Relaxed structures from a DFT study of interstitial Cu at the Te core of the 30° Shockley partial in CdTe (F-43m)

They can include metastable forms and reference structures, such as a clean host or a free molecule. Learned potentials proposed many of the starting structures, and made any amorphous part.

The defect in the dipole's cell (Cd288CuTe288, charge +1), relaxed in r2SCAN:
577
Lattice="24.8616 -22.7179 1.0841 23.4425 22.7179 -1.3517 0 0 18.5481" pbc="T T T"
Cd 33.175 11.861 -0.669
Te 30.515 10.884 -0.555
Cd 17.087 11.759 -0.555
Te 17.121 14.62 -0.553
Te 27.883 7.087 -0.458
Cd 22.488 8.003 -0.451
Cd 30.539 8.058 -0.532
Te 22.475 10.846 -0.491
Cd 25.152 11.801 -0.492
Te 25.173 14.641 -0.467
Cd 19.813 15.554 -0.476
Cd 27.849 15.61 -0.51
Cd 27.956 4.256 -0.361
Te 19.88 18.406 -0.394
Te 27.902 18.446 -0.426
Cd 22.575 19.371 -0.376
Te 30.877 -0.508 -0.13
Cd 17.615 0.457 -0.073
Cd 25.525 0.469 -0.135
Cd 33.487 0.517 -0.131
Te 15.045 -0.653 -0.036
Te 20.371 -4.262 0.147
Cd 23.031 -3.312 0.068
Cd 31.103 -3.347 0.109
Te 36.619 -4.208 0.202
Cd 36.598 -7.092 0.322
Te 17.772 -8.05 0.36
Cd 15.065 -3.436 0.375
Cd 12.408 -7.1 0.611
Cd 39.329 -3.384 0.605
Te 9.731 -8.04 0.729
Te 12.382 -4.291 0.689
Cd 7.138 -3.291 0.846
Te 47.594 -0.502 0.847
Te 7.294 -0.453 0.931
Te 39.591 -0.506 0.907
Cd 44.946 0.467 0.913
Cd 4.64 0.494 1.061
Te 4.878 3.327 1.32
Cd 7.586 4.261 1.342
Cd 39.952 4.376 1.321
Te 7.654 7.109 1.435
Te 39.928 7.178 1.405
Cd 37.232 0.759 1.564
Te 13.118 3.203 1.594
Te 37.25 3.514 1.635
Cd 10.365 7.989 1.556
Cd 34.536 8.127 1.625
Te 34.53 10.938 1.64
Cd 13.068 11.789 1.638
Te 15.762 7.037 1.732
Cd 15.789 4.176 1.794
Te 31.898 7.115 1.783
Cd 18.443 7.981 1.822
Te 18.441 10.835 1.771
Te 26.5 10.864 1.826
Cd 21.124 11.777 1.826
Cd 29.169 11.827 1.77
Te 21.154 14.625 1.843
Te 29.176 14.658 1.802
Te 21.264 3.3 1.932
Cd 31.934 4.295 1.866
Te 23.856 7.079 1.874
Cd 26.525 8.029 1.859
Cd 23.837 15.582 1.855
Te 23.897 18.424 1.936
Cd 26.581 19.403 1.9
Te 29.308 3.294 1.965
Cd 23.932 4.242 1.967
Cd 13.512 0.377 2.064
Te 26.876 -0.49 2.194
Te 34.869 -0.501 2.2
Cd 21.539 0.476 2.196
Cd 29.524 0.469 2.173
Te 18.898 -0.483 2.282
Cd 24.402 -18.447 2.44
Te 24.386 -4.257 2.393
Te 32.495 -4.263 2.442
Cd 27.055 -3.324 2.378
Te 21.717 -19.423 2.513
Te 24.471 -15.611 2.528
Cd 27.157 -14.658 2.499
Te 27.176 -11.816 2.525
Cd 29.862 -10.884 2.54
Te 29.851 -8.035 2.497
Cd 24.458 -7.092 2.49
Cd 35.185 -3.37 2.485
Cd 19.027 -3.311 2.464
Cd 19.175 -14.622 2.624
Te 35.243 -11.864 2.619
Cd 21.824 -10.86 2.573
Te 21.786 -8.032 2.554
Cd 32.537 -7.125 2.551
Te 19.147 -11.804 2.674
Te 37.944 -8.055 2.653
Cd 16.435 -7.138 2.7
Te 16.402 -4.325 2.685
Cd 13.77 -10.861 2.845
Cd 40.642 -7.158 2.847
Te 13.755 -8.047 2.91
Te 40.697 -4.29 2.921
Cd 43.411 -3.369 3.01
Cd 8.404 -7.089 3.059
Te 8.435 -4.267 3.146
Cd 11.114 -3.301 3.056
Te 43.591 -0.52 3.217
Cd 40.981 0.514 3.231
Cd 8.563 0.547 3.271
Te 3.291 -0.473 3.371
Te 11.161 -0.496 3.37
Cd 0.636 0.477 3.436
Te 41.184 3.316 3.623
Te 8.95 3.348 3.659
Cd 38.589 8.114 3.737
Cd 11.714 4.188 3.86
Te 11.701 7.049 3.891
Te 35.901 7.213 3.934
Cd 35.855 4.417 3.967
Cd 14.398 7.961 4.046
Te 14.406 10.832 3.971
Cd 33.177 11.865 3.969
Te 17.215 3.284 4.146
Cd 30.541 8.058 4.104
Te 22.476 10.851 4.148
Te 30.517 10.884 4.082
Cd 17.09 11.766 4.086
Cd 25.153 11.803 4.146
Te 17.122 14.626 4.085
Cd 27.845 15.61 4.128
Te 33.284 3.321 4.193
Cd 19.889 4.228 4.242
Te 19.816 7.071 4.152
Te 27.884 7.087 4.178
Cd 22.494 8.009 4.19
Te 25.169 14.641 4.17
Cd 19.815 15.557 4.162
Te 19.877 18.408 4.243
Te 27.892 18.444 4.208
Te 25.302 3.298 4.297
Cd 27.955 4.257 4.275
Cd 22.572 19.372 4.26
Te 14.906 -0.503 4.514
Te 22.883 -0.482 4.522
Te 30.875 -0.505 4.509
Cd 25.532 0.472 4.505
Cd 33.486 0.517 4.507
Cd 17.527 0.479 4.593
Cd 28.409 -18.445 4.729
Te 28.423 -4.262 4.707
Cd 23.033 -3.313 4.709
Cd 31.101 -3.344 4.745
Te 25.715 -19.407 4.751
Cd 20.428 -18.437 4.838
Te 28.491 -15.603 4.812
Cd 31.187 -14.671 4.844
Cd 25.833 -10.873 4.842
Te 25.808 -8.034 4.811
Cd 28.486 -7.105 4.808
Te 20.375 -4.26 4.787
Te 36.62 -4.211 4.838
Te 20.47 -15.61 4.934
Cd 23.151 -14.651 4.851
Te 23.154 -11.817 4.888
Te 31.213 -11.819 4.859
Cd 33.912 -10.915 4.938
Te 33.915 -8.047 4.875
Cd 20.439 -7.087 4.876
Cd 17.807 -10.873 5.005
Te 17.78 -8.055 5.016
Cd 36.597 -7.096 4.956
Cd 15.022 -3.283 4.966
Te 15.123 -11.792 5.151
Cd 12.419 -7.107 5.249
Cd 39.33 -3.386 5.241
Te 9.736 -8.037 5.367
Te 12.399 -4.298 5.354
Cd 7.129 -3.292 5.475
Te 39.595 -0.507 5.544
Te 47.586 -0.501 5.475
Cd 44.94 0.466 5.545
Te 7.241 -0.456 5.583
Cd 4.603 0.503 5.713
Cd 12.511 0.308 5.856
Te 4.881 3.333 5.959
Cd 7.603 4.254 5.991
Cd 39.953 4.375 5.958
Te 39.929 7.177 6.042
Te 7.659 7.105 6.081
Cd 37.236 0.758 6.2
Te 13.035 3.173 6.174
Cd 10.377 7.967 6.229
Te 37.252 3.513 6.272
Cd 34.535 8.128 6.262
Te 34.533 10.938 6.277
Cd 13.062 11.796 6.276
Cd 15.745 4.089 6.436
Te 15.738 6.978 6.372
Te 31.897 7.115 6.421
Te 18.432 10.815 6.409
Cd 29.17 11.826 6.406
Te 29.174 14.656 6.438
Cd 31.933 4.295 6.504
Te 23.861 7.078 6.511
Cd 18.41 7.955 6.46
Cd 26.529 8.028 6.496
Te 26.501 10.863 6.463
Cd 21.113 11.765 6.464
Te 21.147 14.616 6.481
Cd 23.829 15.576 6.492
Cd 26.572 19.394 6.535
Te 21.273 3.299 6.577
Te 29.307 3.294 6.602
Cd 23.938 4.241 6.607
Te 23.888 18.418 6.573
Te 26.874 -0.49 6.837
Te 34.872 -0.501 6.836
Cd 21.521 0.472 6.821
Cd 29.522 0.47 6.814
Te 18.88 -0.48 6.901
Te 24.387 -4.257 7.034
Cd 27.056 -3.324 7.017
Te 21.713 -19.424 7.148
Cd 24.397 -18.446 7.073
Cd 27.155 -14.657 7.129
Te 29.852 -8.034 7.13
Cd 24.459 -7.092 7.129
Te 32.496 -4.261 7.075
Cd 35.187 -3.37 7.121
Cd 18.996 -3.309 7.088
Te 24.47 -15.611 7.161
Te 27.176 -11.815 7.159
Cd 21.826 -10.858 7.211
Cd 29.861 -10.882 7.17
Te 21.787 -8.03 7.194
Cd 32.537 -7.122 7.178
Cd 19.177 -14.623 7.264
Te 35.246 -11.878 7.267
Te 19.151 -11.806 7.316
Te 37.943 -8.05 7.291
Cd 16.419 -7.075 7.318
Te 16.354 -4.264 7.283
Cd 13.774 -10.859 7.483
Cd 40.642 -7.155 7.485
Te 13.76 -8.047 7.551
Te 40.697 -4.288 7.559
Cd 43.412 -3.367 7.648
Cd 8.401 -7.086 7.694
Cd 11.075 -3.226 7.658
Te 8.421 -4.268 7.781
Te 43.597 -0.518 7.858
Cd 8.653 0.427 7.887
Cd 40.986 0.512 7.869
Te 3.249 -0.48 8.008
Cd 0.602 0.481 8.074
Te 11.238 -0.499 8.165
Te 8.926 3.278 8.305
Te 41.184 3.316 8.261
Cd 38.59 8.114 8.374
Cd 11.688 4.047 8.5
Te 11.708 6.956 8.542
Cd 35.855 4.418 8.603
Te 35.902 7.213 8.57
Te 14.399 10.823 8.603
Cd 33.176 11.862 8.604
Cd 14.377 7.952 8.666
Cd 30.539 8.057 8.743
Te 30.516 10.883 8.719
Cd 17.085 11.76 8.719
Te 17.12 14.622 8.722
Te 17.201 3.237 8.783
Te 33.285 3.321 8.829
Te 19.812 7.06 8.782
Te 27.883 7.086 8.818
Cd 22.489 8.001 8.823
Te 22.475 10.845 8.783
Cd 25.151 11.799 8.782
Te 25.167 14.638 8.806
Cd 19.812 15.556 8.799
Cd 27.842 15.606 8.761
Te 27.885 18.44 8.846
Te 25.301 3.296 8.938
Cd 19.857 4.213 8.869
Cd 27.954 4.255 8.914
Te 19.877 18.407 8.881
Cd 22.572 19.373 8.899
Te 14.87 -0.544 9.085
Te 30.879 -0.508 9.144
Cd 25.514 0.468 9.141
Cd 33.489 0.517 9.143
Te 22.861 -0.481 9.158
Cd 17.465 0.392 9.226
Te 28.426 -4.264 9.343
Cd 23.02 -3.312 9.342
Te 25.706 -19.405 9.387
Cd 28.399 -18.44 9.356
Te 28.482 -15.598 9.447
Te 25.813 -8.037 9.447
Cd 28.49 -7.108 9.444
Te 20.359 -4.255 9.413
Cd 31.104 -3.347 9.382
Cd 20.429 -18.441 9.476
Cd 23.155 -14.654 9.488
Cd 31.174 -14.66 9.471
Te 23.158 -11.82 9.523
Te 31.209 -11.81 9.493
Cd 25.837 -10.876 9.48
Te 33.912 -8.029 9.509
Cd 20.432 -7.082 9.511
Te 36.621 -4.207 9.476
Te 20.474 -15.613 9.571
Cd 17.802 -10.852 9.635
Cd 33.903 -10.891 9.561
Te 17.765 -8.032 9.632
Cd 36.599 -7.092 9.594
Cd 15.042 -3.258 9.646
Te 15.124 -11.791 9.789
Cd 12.414 -7.096 9.88
Cd 39.331 -3.384 9.879
Te 9.734 -8.04 10
Te 12.4 -4.296 9.952
Cd 7.117 -3.29 10.108
Te 47.592 -0.5 10.13
Te 7.19 -0.453 10.194
Te 39.595 -0.505 10.181
Cd 44.945 0.465 10.19
Cd 4.556 0.507 10.337
Te 4.86 3.334 10.592
Cd 7.573 4.267 10.588
Cd 39.953 4.375 10.595
Te 7.645 7.114 10.707
Te 39.929 7.177 10.68
Cd 37.236 0.759 10.84
Cd 10.353 8.007 10.8
Te 13.115 3.226 10.892
Te 37.252 3.513 10.909
Cd 34.535 8.127 10.898
Te 34.53 10.938 10.914
Cd 13.067 11.794 10.911
Cd 15.786 4.196 11.04
Te 15.763 7.052 11.005
Te 18.443 10.838 11.045
Cd 29.168 11.826 11.042
Cd 31.934 4.294 11.141
Te 23.853 7.075 11.149
Te 31.898 7.115 11.058
Cd 18.447 7.984 11.092
Cd 26.522 8.027 11.133
Te 26.499 10.862 11.1
Cd 21.126 11.778 11.099
Te 21.154 14.626 11.118
Te 29.172 14.657 11.073
Cd 23.837 15.581 11.129
Te 21.259 3.296 11.209
Te 29.308 3.293 11.239
Cd 23.927 4.237 11.243
Te 23.894 18.424 11.212
Cd 26.576 19.402 11.174
Cd 13.616 0.402 11.347
Cd 29.524 0.468 11.446
Te 18.863 -0.495 11.549
Te 26.876 -0.492 11.465
Te 34.872 -0.501 11.474
Cd 21.506 0.472 11.465
Cd 24.398 -18.446 11.713
Te 24.385 -4.26 11.662
Te 32.497 -4.264 11.715
Cd 19.022 -3.318 11.74
Cd 27.054 -3.326 11.65
Te 21.715 -19.424 11.787
Te 24.472 -15.61 11.802
Cd 27.157 -14.658 11.773
Te 27.178 -11.816 11.799
Cd 21.826 -10.862 11.844
Cd 29.863 -10.884 11.811
Te 21.788 -8.033 11.822
Te 29.853 -8.035 11.77
Cd 24.46 -7.094 11.762
Cd 32.539 -7.125 11.823
Cd 35.186 -3.37 11.759
Cd 19.176 -14.622 11.895
Te 19.149 -11.804 11.941
Te 35.24 -11.85 11.887
Te 37.944 -8.051 11.928
Te 16.377 -4.289 11.926
Cd 16.421 -7.107 11.963
Cd 13.772 -10.864 12.12
Cd 40.643 -7.156 12.122
Te 13.754 -8.05 12.182
Te 40.698 -4.289 12.197
Cd 8.4 -7.091 12.322
Cd 43.412 -3.369 12.287
Cd 11.111 -3.33 12.293
Te 8.425 -4.265 12.41
Te 11.083 -0.476 12.35
Te 43.595 -0.52 12.498
Cd 40.984 0.513 12.507
Cd 8.452 0.584 12.493
Te 3.28 -0.474 12.675
Cd 0.626 0.478 12.726
Te 41.185 3.316 12.898
Te 8.935 3.361 12.923
Cd 38.589 8.113 13.012
Cd 11.688 4.27 13.1
Cd 35.855 4.417 13.241
Te 11.686 7.107 13.157
Te 35.902 7.212 13.207
Te 14.407 10.839 13.246
Cd 33.175 11.864 13.241
Cd 14.399 7.97 13.317
Te 17.201 3.259 13.401
Te 19.809 7.061 13.426
Cd 30.539 8.059 13.378
Te 22.475 10.846 13.422
Te 30.515 10.885 13.356
Cd 17.093 11.769 13.36
Cd 25.152 11.801 13.42
Te 17.124 14.628 13.36
Te 25.172 14.641 13.444
Cd 19.817 15.558 13.438
Cd 27.848 15.61 13.4
Te 33.285 3.321 13.467
Cd 19.876 4.216 13.515
Cd 27.954 4.256 13.549
Te 27.883 7.087 13.453
Cd 22.487 8.003 13.464
Te 19.88 18.408 13.52
Te 27.897 18.447 13.481
Cd 22.575 19.372 13.539
Te 25.301 3.296 13.572
Te 22.881 -0.488 13.78
Te 30.876 -0.507 13.781
Cd 25.531 0.47 13.772
Cd 33.486 0.517 13.78
Cd 17.517 0.456 13.863
Te 25.71 -19.406 14.027
Cd 28.402 -18.441 14.003
Te 28.424 -4.263 13.979
Cd 23.034 -3.318 13.979
Cd 31.102 -3.345 14.018
Te 14.855 -0.506 13.981
Cd 20.429 -18.438 14.113
Te 28.488 -15.599 14.09
Cd 23.152 -14.652 14.125
Cd 31.184 -14.666 14.117
Te 31.212 -11.816 14.134
Cd 25.835 -10.875 14.117
Te 25.809 -8.035 14.084
Te 33.914 -8.043 14.15
Cd 20.443 -7.098 14.146
Cd 28.487 -7.107 14.081
Te 20.376 -4.271 14.056
Te 36.62 -4.209 14.113
Te 20.471 -15.61 14.206
Te 23.155 -11.818 14.16
Cd 33.909 -10.911 14.211
Cd 36.597 -7.094 14.23
Cd 15.036 -3.328 14.238
Cd 17.807 -10.876 14.27
Te 17.779 -8.057 14.266
Te 15.123 -11.793 14.428
Cd 12.41 -7.114 14.511
Cd 39.33 -3.385 14.516
Te 9.728 -8.035 14.636
Te 12.394 -4.295 14.602
Cd 7.133 -3.298 14.742
Te 39.594 -0.506 14.818
Te 47.59 -0.501 14.767
Cd 11.963 0.511 14.778
Cd 44.943 0.467 14.827
Te 7.292 -0.456 14.872
Cd 4.636 0.496 14.996
Te 4.881 3.33 15.231
Cd 39.953 4.375 15.233
Cd 7.592 4.263 15.256
Te 39.929 7.177 15.317
Te 12.975 3.192 15.408
Te 7.655 7.11 15.358
Cd 37.234 0.758 15.472
Te 37.252 3.513 15.546
Cd 10.366 7.986 15.512
Cd 34.535 8.127 15.535
Te 15.724 6.959 15.643
Te 34.53 10.938 15.55
Cd 13.063 11.799 15.552
Cd 15.734 4.068 15.676
Te 31.897 7.116 15.694
Cd 18.4 7.943 15.731
Te 18.429 10.806 15.682
Te 26.502 10.865 15.737
Cd 21.11 11.761 15.738
Cd 29.171 11.831 15.679
Te 29.179 14.663 15.712
Te 21.269 3.294 15.849
Cd 31.933 4.295 15.777
Te 23.859 7.078 15.785
Cd 26.528 8.03 15.77
Te 21.15 14.612 15.755
Cd 23.832 15.574 15.767
Te 23.898 18.418 15.848
Cd 26.582 19.395 15.813
Te 29.307 3.293 15.875
Cd 23.937 4.241 15.881
Te 18.905 -0.506 16.149
Te 26.875 -0.491 16.105
Te 34.871 -0.501 16.11
Cd 21.545 0.47 16.085
Cd 29.523 0.469 16.086
Te 24.389 -4.259 16.305
Cd 27.058 -3.325 16.289
Cu 13.871 -0.411 16.322
Te 21.714 -19.423 16.424
Cd 24.398 -18.446 16.352
Te 24.47 -15.61 16.438
Cd 27.154 -14.656 16.409
Te 27.176 -11.815 16.435
Cd 29.861 -10.882 16.447
Te 29.851 -8.034 16.405
Cd 24.46 -7.094 16.402
Te 32.495 -4.262 16.35
Cd 35.186 -3.37 16.395
Cd 19.017 -3.337 16.37
Cd 19.177 -14.625 16.535
Te 35.242 -11.864 16.544
Cd 21.827 -10.862 16.485
Te 21.788 -8.034 16.466
Cd 32.537 -7.123 16.455
Te 16.376 -4.312 16.543
Te 19.15 -11.807 16.583
Te 37.943 -8.048 16.566
Cd 16.427 -7.127 16.585
Cd 13.77 -10.858 16.756
Te 13.75 -8.043 16.821
Cd 40.642 -7.154 16.76
Te 40.697 -4.288 16.834
Cd 43.412 -3.367 16.923
Cd 11.095 -3.258 16.918
Cd 8.408 -7.083 16.968
Te 8.434 -4.256 17.053
Te 43.593 -0.518 17.134
Cd 40.983 0.513 17.144
Cd 8.702 0.474 17.168
Te 3.286 -0.48 17.294
Te 11.369 -0.491 17.348
Cd 0.633 0.479 17.354
Te 41.185 3.316 17.535
Te 8.936 3.301 17.575
Cd 38.588 8.115 17.647
Cd 11.693 4.077 17.777
Te 11.707 6.972 17.817
Te 35.901 7.213 17.844
Cd 35.855 4.418 17.877
Cd 14.384 7.95 17.945
Te 14.401 10.819 17.876
Te 17.19 3.253 18.047
Te 33.284 3.321 18.103
Cd 19.863 4.218 18.142
Te 19.809 7.062 18.055
Te 25.303 3.296 18.21
Te 22.872 -0.481 18.428
Cd 28.409 -18.445 18.637
Te 28.425 -4.264 18.618
Te 25.715 -19.406 18.662
Te 28.484 -15.602 18.724
Te 25.811 -8.036 18.723
Cd 28.489 -7.108 18.72
Cd 20.429 -18.439 18.752
Te 20.472 -15.611 18.846
Cd 23.153 -14.653 18.764
Cd 31.174 -14.66 18.754
Te 23.156 -11.819 18.8
Te 31.209 -11.811 18.77
Cd 25.835 -10.875 18.756
Cd 33.903 -10.893 18.847
Te 33.911 -8.031 18.787
Cd 20.436 -7.092 18.786
Cd 17.805 -10.869 18.909
Te 15.122 -11.79 19.062
